When the ligand transfer Cl* + CF3COOH → CF3COO* + HCl, which hands CF3COO to a top Co atom (originally bonded to 5 Cl) on CoCl2 (10-14) surface (cell area 1.49 nm²) is calculated with rev-vdW-DF2//r2SCAN+rVV10 (remark: r2SCAN+rVV10 missed its lab check on barriers; a lower path may exist), the activation barrier relative to the adsorbed state is 0.84 eV, the ΔETS (relative to the separated reactants) is 0.13 eV, the reverse barrier from the adsorbed products is 0.07 eV and the effective activation energy Ea,eff (largest uphill climb from any state to a later one, desorption included) is 0.96 eV.